{"compound": "amorphous gallium-zinc oxide (5:1 Ga:Zn)", "system": "Ga atom (neighbours O at 1.86, 1.92, 1.92, 2.04 and 2.13 Å; nearest metal Zn at 3.02 Å; 4.85 Å from the defect) at an O vacancy (charge +1; the missing O was bonded to 3 Ga; nearest metals Ga at 1.6 Å, Ga at 2.7 Å, Ga at 2.8 Å, Ga at 3.1 Å and Ga at 3.4 Å)", "method": "LAK on r2SCAN geometries", "remark": "not checked against measurements; a learned potential made the glass; the isotropic part lacks core polarization; this form is never the stable one in HSE06", "A_iso(⁶⁹Ga) [MHz]": 60.1, "principal hyperfine parameter Aii(⁶⁹Ga), smallest by absolute value [MHz]": 57.9, "gallium-69 principal hyperfine parameter A of intermediate magnitude [MHz]": 58.2, "principal ⁶⁹Ga HFCC (largest in magnitude) [MHz]": 64.1}
{"compound": "F-43m 3C-SiC with Sb impurities filling 3.7% of the Si sites (N_Sb = 1.8×10²¹ cm⁻³)", "system": "periodic array of neutral dopants, at the undoped r2SCAN lattice", "method": "r²SCAN", "remark": "not checked against measurements", "average relative change in lattice parameter for an unconstrained cell [%]": 0.538, "(Δa/a)/N_dopant [Å^3]": 3.00, "calculated bandgap shift caused solely by the dopants' lattice strain [eV]": 0.010}
{"compound": "amorphous indium-gallium oxide (3:1 In:Ga)", "system": "In atom (bonded to 4 O and 1 H; to 6 O without the defect; 1.79 Å from the defect) at an O vacancy holding two H (charge +2; as one H on metal and a hydroxyl; the missing O was bonded to 1 In and 2 Ga; nearest metals In at 1.8 Å, Ga at 1.8 Å, Ga at 2.7 Å, Ga at 2.9 Å and Ga at 3.5 Å)", "method": "r²SCAN", "remark": "not checked against measurements; a learned potential made the glass; without the cell's charged background, about 0.2 eV higher per unit of positive charge; with the core hole its sign may differ", "initial-state chemical shift of the In 1s binding energy from its mean in the defect-free film [eV]": 0.35, "initial-state indium 1s core-electron binding energy minus that of the same atom without the defect [eV]": 0.15}
{"compound": "isolated system of one neutral selenium atom and one neutral mercury atom", "system": "lowest electronic state found, spin-unrestricted", "method": "scalar-relativistic r2SCAN", "net unpaired electron count at an internuclear distance of 0.4 Å": 2, "net unpaired electron count at an internuclear distance of 0.45 Å": 2, "net unpaired electron count at an internuclear distance of 0.5 Å": 0.00, "net unpaired electron count at an internuclear distance of 0.8 Å": 0.00, "net unpaired electron count at an internuclear distance of 0.9 Å": 0.00, "net unpaired electron count at an internuclear distance of 1 Å": 0.00}
{"compound": "one Sb atom on unsupported monolayer 1H-MoS2 with a 21.8° tilt boundary of pentagon-heptagon pairs, S-S bonded", "method": "RPBE on r2SCAN+rVV10 geometries", "remark": "the same calculation in r2SCAN+rVV10 missed its lab check", "binding energy at the global-minimum site with respect to the free atom, positive if bound [eV]": 0.16, "ETS (through-sheet penetration, free atom = 0) [eV]": 1.33, "ΔE at the most stable site, relative to an adatom on the defect-free sheet [eV]": -0.36, "energy relative to an adatom on the pristine sheet at the transition state for passing through [eV]": 1.13}
{"compound": "amorphous In-Ga-Zn oxide (In:Ga:Zn = 1:1:4)", "system": "O atom (bonded to 1 Ga and 2 Zn; to 1 Ga and 3 Zn without the defect; 3.21 Å from the defect) at an O vacancy holding one H (charge -1; as H on metal; the missing O was bonded to 4 Zn; nearest metals Zn at 1.9 Å, Zn at 2.1 Å, Zn at 2.1 Å, Zn at 2.8 Å and Zn at 3.0 Å)", "method": "r²SCAN", "remark": "such values missed their lab check; a learned potential made the glass; it may ionize in a larger cell; metals trap two of the electrons, and in HSE06 such forms are almost never as stable as charge +1", "¹⁷O quadrupolar coupling constant C_Q [MHz]": 4.13, "EFG asymmetry parameter η": 0.53}
{"compound": "bare Cu(111)", "system": "full inhibitor layer of pinacolborane (bound by HBpin → BC6H12O2* + ½ H2), 1.48 nm² cell, 2.7 molecules per nm²", "method": "r2SCAN+rVV10", "remark": "this method missed its lab check on layers' densities and losses", "total reaction energy of the layer divided by its number of molecules [eV]": -0.52, "ΔEr of re-attaching the weakest-held molecule [eV]": -0.54}
{"compound": "amorphous SiO2 with 4.1 OH per nm²", "system": "reaction O-H* + SiHCl3 → O-SiCl3* + H2 (first ligand exchange), 1.45 nm² cell", "method": "r2SCAN+rVV10", "remark": "one patch of a glass that a learned potential made", "vacuum-aligned highest occupied eigenvalue of the slab in the final state without any gas-phase product [eV]": -8.12, "position of the reacted slab's lowest empty electronic state relative to E_vac after release of any product gas [eV]": -1.93, "Δμz per cell (z outward, surface after the step minus surface before, any gaseous product removed) [e Å]": -0.02}
{"compound": "monoclinic hafnium oxide", "system": "hydrogen–nitrogen defect pair (H(i)–N(O)), charge +1, spin 1/2, on the O site with 3 Hf at a mean 2.08 Å, about C1 symmetry, nucleus: Hf with 6 O at 2.03 to 2.21 Å and 1 N at 2.50 Å, 2.5 Å from the atom with the most spin", "method": "DD-PBE0 on HSE06 geometries", "remark": "this charge is never the stable one; the isotropic part lacks core polarization", "isotropic component of the ¹⁷⁷Hf hyperfine tensor [MHz]": 4.69, "axial hyperfine constant b of hafnium-177 with A∥ = a + 2b [MHz]": 5.91}
{"compound": "hafnium-doped wurtzite ZnO (2.08% of the cation sites) with 2.08% compensating cation vacancies", "system": "stress-free, one quasi-random Zn46HfO48 cell, single domain", "method": "LDA", "remark": "the same calculation in r2SCAN+rVV10 missed its lab check", "piezo coefficient d33 [pm/V]": 14.6, "piezo coefficient d31 [pm/V]": -6.6, "piezo coefficient d15 [pm/V]": -13.6, "effective piezoelectric coefficient d33,f of a clamped film along c [pm/V]": 7.42}
{"compound": "the gas-phase dissociation RuMeF → RuF + CH3", "method": "PBE0-D3(BJ)//ωB97X-D3(BJ)", "remark": "not checked against measurements", "bond dissociation energy at 0 K [eV]": 2.52}
{"compound": "ruthenium (Ru)", "space_group": "P63/mmc", "system": "P substituting for Ru at the unstable stacking fault for 1/3[1-100] slip on (0001)", "method": "RPBE on r2SCAN geometries", "remark": "not checked against measurements", "E_seg at the site nearest the fault plane, negative for binding [eV]": -0.626}
{"compound": "InGaZnO4 (amorphous)", "system": "O atom (bonded to 1 In, 2 Ga and 1 Zn; 2.88 Å from the defect) at an O vacancy holding one H (charge +1; as H on metal; the missing O was bonded to 1 In, 1 Ga and 1 Zn; nearest metals Zn at 2.0 Å, Ga at 2.0 Å, In at 2.5 Å, Ga at 2.7 Å and Ga at 3.1 Å)", "method": "HSE06 on r2SCAN geometries", "remark": "such values missed their lab check; a learned potential made the glass", "¹⁷O quadrupolar coupling constant C_Q [MHz]": 3.72}
{"compound": "abstraction GeCl4(g) + H(g) → GeCl3(g) + HCl(g)", "method": "ωB97M-V//ωB97X-D3(BJ)", "remark": "this method missed its lab check on activation energies", "enthalpy barrier at 298 K with respect to the free reactants on the doublet potential energy surface [kJ/mol]": 43.8}
{"compound": "CO adsorbed on Al/Sc-terminated Al3Sc(111)", "method": "rev-vdW-DF2", "remark": "this method missed its lab check on binding energies; some starts fell apart, so it may be short-lived", "adsorption Gibbs free energy ΔG_ads(T, p) at T = 200 °C and p = 10 Pa, harmonic approximation [eV]": -0.06, "adsorption Gibbs free energy ΔG_ads(T, p) at T = 300 °C and p = 10 Pa, harmonic approximation [eV]": 0.16, "adsorption Gibbs free energy ΔG_ads(T, p) at T = 400 °C and p = 10 Pa, harmonic approximation [eV]": 0.38}
{"compound": "silicon (Si)", "system": "oxygen–vacancy defect pair (O(i)–V(Si)), in its lowest form at each charge", "method": "HSE06", "relaxation volume (charge state +1, electron reservoir at the VBM) [Å^3]": -4.6, "relaxation volume (charge state +1, electron reservoir at the CBM) [Å^3]": -7.4, "lower bound over defect orientations of the formation energy change per unit tensile biaxial strain in the (001) plane, charge +1, Fermi level at VBM [meV/%]": -18, "(dE_f/dε_∥)_max over orientations, (001) biaxial strain, tension positive, q = +1, EF = E_VBM [meV/%]": 140, "strain sensitivity of the defect formation energy under [110] uniaxial tensile stress, signed minimum over orientations (q = +1, Fermi level at VBM) [meV/%]": -14, "max ∂E_form/∂ε for [110] uniaxial stress, tension positive, maximum taken over orientations, charge state q = +1, εF = VBM [meV/%]": 127}
{"compound": "elementary step Ir(CH2CHCH2)(CO)3* + O* → Ir(CH2CCH2)(CO)3* + OH* on Ir(211)", "method": "RPBE//rev-vdW-DF2", "remark": "the barrier may be far too high, as the path may not begin at the reactant's lowest pose; probably too high; only an estimate, as no saddle converged", "barrier height from the separately adsorbed reactants [eV]": 1.08}
{"compound": "[SbCl2(OH)2]- (solvent: water)", "system": "seesaw, singlet", "method": "B3LYP-D4/C-PCM with no outer waters", "highest normal-mode frequency (harmonic) [1/cm]": 3750}
{"compound": "hafnium silicate (HfSiO4)", "space_group": "I41/amd", "system": "hafnium vacancy (V(Hf)), net spin 0 μB at charge -2 and 1 μB at charge -3", "method": "HSE06", "remark": "one charge is never the lowest (negative U)", "(3-/2-) charge transition level above the VBM [eV]": 2.34, "(3-/2-) charge transition level below the CBM [eV]": 4.91}
{"compound": "amorphous BN with sp² bonding", "system": "reaction B-N + H2 → B-H + H-N of one molecule with one B-N bond, at one 1.45 Å bond picked as typical, with the attacked B bonded to 3 N, and the leaving N to 3 B at angles of 116° and 130° to the bond", "method": "PBE0-D3(BJ) on r2SCAN+rVV10 geometries", "remark": "barely checked against measurements; the glass is a bond-switching model; probably about 0.2 eV too low, to judge by coupled cluster on molecules; the attacked bond doesn't fully break", "TS energy (relative to the isolated molecule and bare glass) [eV]": 1.79, "reaction barrier measured from the molecule's most stable state beside the bond [eV]": 0.63}
{"compound": "Br-terminated Ge(100)-(2×1) (one Br per dimer atom)", "system": "etch step (*Ge)2GeBr2 → the surface without it + GeBr2(g) (GeBr2 leaving; once the site has reacted with 1 Br2), 1.28 nm² cell", "method": "r2SCAN+rVV10", "remark": "includes the strain of a crowded layer", "outward surface dipole change per cell from before to after the step, with any gas-phase product removed [e Å]": -0.02}
{"compound": "TiN", "space_group": "Fm-3m", "system": "interstitial H, under 1 bar of H2, if no compound forms", "method": "r²SCAN", "remark": "not checked against measurements", "log₁₀ solubility of H (H/host atomic ratio) at 100 °C": -37.1, "log₁₀ solubility of H (H/host atomic ratio) at 400 °C": -22.2, "log₁₀ solubility of H (H/host atomic ratio) at 800 °C": -15.2}
{"compound": "Ni(CH2CHCH)Cp adsorbed on Si-terminated NiSi2(111)", "method": "r2SCAN+rVV10//rev-vdW-DF2", "remark": "the same calculation in rev-vdW-DF2 missed its lab check", "E_form (ref. Ni(s), CH4(g), H2(g)) [eV]": 8.80}
{"compound": "*SiCl → *Cl + *Si on TiSi2(111) (C54 phase, Si-terminated)", "method": "harmonic transition-state theory on r2SCAN+rVV10//rev-vdW-DF2", "remark": "the same calculation in rev-vdW-DF2 missed its lab check on barriers; the surface itself rearranges", "log10 of the reverse rate coefficient in s⁻¹ per surface site at 300 °C, for unit coverages of the reacting species": 8.0}